Computed values

PET-OMat-S (machine-learned potential) predicts that Sc3GaIn2N6 (Pm, no. 6) (remark: doubtful: the cell and its end members may not have kept one structure) has an excess enthalpy over a mechanical mixture of P21/m Sc2InN3 and P21/m Ga2InN3 of 44.16 meV atom⁻¹.